When SiMe3(NEt2) adsorbed on 4H-SiC(0001), with one OH on each top Si atom (molecularly adsorbed at 1.02 per nm²) is calculated with ωB97M-V//r2SCAN+rVV10 (remark: not checked against measurements; an idealized termination), the Ead (negative values indicate attraction to the surface) is -0.68 eV. We ran vdW-DF2 on TeEt2 adsorbed on bare Cu(111) (molecularly adsorbed at 1.14 per nm²) (remark: the same calculation in r2SCAN+rVV10 missed its lab check) and found that its Ead (negative values indicate attraction to the surface) is -0.86 eV. We ran r2SCAN+rVV10 on AlMe3 adsorbed on bare α-Al2O3(0001) (molecularly adsorbed at 0.73 per nm²) (remark: not checked against measurements; counts from the monomer, though the vapour can be largely dimers; at best metastable, as a reacted form is lower in r2SCAN+rVV10) and found that its Ead (negative values indicate attraction to the surface) is -3.96 eV. We ran RPBE-D3//r2SCAN+rVV10 on Mo(CO)6 on the fluorinated (001) surface of monoclinic HfO2 carrying 7.6 bridging F atoms per nm² (molecularly adsorbed at 0.95 per nm²) (remark: not checked against measurements; one of several forms of this termination; the surface is metastable, as it has a lower form) and found that its Ead (negative values indicate attraction to the surface) is -0.55 eV. We ran RPBE//rev-vdW-DF2 on adsorbed AlHCl2 on W(110) (remark: the same calculation in rev-vdW-DF2 missed its lab check) and found that its adsorption energy, with more negative values meaning stronger binding is -2.14 eV and its formation energy, ΔE_form, using solid Al, HCl gas and H2 gas as references is -3.76 eV. We ran optB88-vdW//rev-vdW-DF2 on RuCl2(CO)3/RuSi(110) (CsCl-type, Ru/Si-terminated) (remark: the same calculation in rev-vdW-DF2 missed its lab check) and found that its adsorption energy, with more negative values meaning stronger binding is -3.10 eV and its energy of formation from Ru(s), CH4(g), H2O(g), HCl(g) and H2(g) is 2.51 eV. We ran r2SCAN+rVV10//rev-vdW-DF2 on RuO4 on C2H5-covered, Al-terminated RuAl(100) (C2H5 coverage 4.7 nm⁻²) (1.07 nm² surface supercell) (remark: the same calculation in rev-vdW-DF2 missed its lab check on clean surfaces; the layer rearranges into a higher form than its reference, and a lower one may exist) and found that its adsorption energy, with more negative values meaning stronger binding is -6.94 eV. We ran r2SCAN+rVV10//rev-vdW-DF2 on SiF3CH3 adsorbed on Ru(0001) (remark: the same calculation in rev-vdW-DF2 missed its lab check) and found that its adsorption energy, with more negative values meaning stronger binding is -0.44 eV and its formation energy relative to CH4(g), SiH4(g), HF(g) and H2(g) is -4.56 eV. When H2S adsorbate on a bare m-ZrO2(001) slab (molecularly adsorbed at 0.93 per nm²) is calculated with rev-vdW-DF2//r2SCAN+rVV10 (remark: not checked against measurements; the surface is metastable, as it has a lower form; at best metastable, as a reacted form is lower in r2SCAN+rVV10), the Ead (negative values indicate attraction to the surface) is -0.86 eV. When SiHCl3/(2×1)-O/Mo(110) with half a monolayer of threefold-site O (molecularly adsorbed at 0.89 per nm²) is calculated with vdW-DF2 (remark: not checked against measurements; at best metastable, as a reacted form is lower in r2SCAN+rVV10), the Ead (negative values indicate attraction to the surface) is -0.43 eV. We ran ωB97M-V//r2SCAN+rVV10 on acetic acid adsorbed on fluorinated β-Ga2O3(010), with 2.9 terminal F and 8.7 bridging F per nm² (molecularly adsorbed at 0.73 per nm²) (remark: not checked against measurements; the surface is metastable, as it has a lower form) and found that its Ead (negative values indicate attraction to the surface) is -1.85 eV. When CH3OH adsorbed on the NiSi (010) facet terminated by nickel and silicon (b axis shortest, c axis longest) is calculated with RPBE//rev-vdW-DF2 (remark: the same calculation in rev-vdW-DF2 missed its lab check), the adsorption energy, with more negative values meaning stronger binding is -0.22 eV and the formation energy E_f with respect to gaseous CH4, H2O and H2 is 1.07 eV. We ran optB88-vdW//rev-vdW-DF2 on SiFI3 on the Si-terminated IrSi(011) surface (axes b < a < c) (remark: the same calculation in rev-vdW-DF2 missed its lab check; some starts fell apart, so it may be short-lived) and found that its adsorption energy, with more negative values meaning stronger binding is -0.91 eV and its formation energy relative to HF(g), SiH4(g), HI(g) and H2(g) is -4.18 eV. We ran HSE06-D3//r2SCAN+rVV10 on Si2Cl6 on clean Ge(100)-p(2×2) with buckled dimers (molecularly adsorbed at 0.78 per nm²) (remark: the same calculation in r2SCAN+rVV10 missed its lab check; at best metastable, as a reacted form is lower in r2SCAN+rVV10) and found that its Ead (negative values indicate attraction to the surface) is -1.03 eV. When CHF3 adsorbed on the (0001) face of β-Si3N4 carrying 6.0 × 10¹⁴ cm⁻² OH and 6.0 × 10¹⁴ cm⁻² NH (molecularly adsorbed at 0.67 per nm²) is calculated with rev-vdW-DF2//r2SCAN+rVV10 (remark: not checked against measurements; the surface is metastable, as it has a lower form), the Ead (negative values indicate attraction to the surface) is -0.25 eV. When AlCl3 adsorbate on dimerized Si0.5Ge0.5(100), 2×1 reconstruction, every dimer atom carrying exactly one H (molecularly adsorbed at 0.82 per nm²) is calculated with ωB97M-V//r2SCAN+rVV10 (remark: not checked against measurements; one random arrangement of the alloy; counts from the monomer, though the vapour can be largely dimers), the Ead (negative values indicate attraction to the surface) is -0.85 eV.